Fe2CoPt (Pmmm) / SevenNet-l3i5 (machine-learned potential) / volume per atom 12.4 Å3/atom
trigonal RuRhCo2 (P3m1) / PBEsol / E_f 0.09 eV per atom
trigonal GeSSe (P3m1) / PET-MAD-S 1.6+D3(BJ) (machine-learned potential) / Voigt–Reuss–Hill shear modulus 19.54 GPa / E_Hill 50.30 GPa / C11 129.0 GPa / C12 55.04 GPa / C13 12.65 GPa / C33 32.50 GPa
orthorhombic ZrTiSi2 (Pmc21), 4/4 SL / PET-OMat-S (machine-learned potential) / volume per atom 16.4 Å3/atom
HfMoV2O8 (C222), 1 + 1 superlattice / PBE+U / density of states within about 0.4 eV of the Fermi energy 0.147 states/eV per atom / spin polarization near the Fermi level 69.67 % / maximum site-projected spin moment 1.759 μ_B
BiSbTe3, 2D sheet, parallel-stacked bilayer, Te on top of Te / LDA / E_vac − E_VBM 5.17 eV
C, sheet, two layers, parallel, C over a hollow / HSE06 (remark: doubtful) / electron work function 4.33 eV
CuAu-ordered InGaSb2 (P-4m2), 1/1 SL / r²SCAN / bulk modulus 43 GPa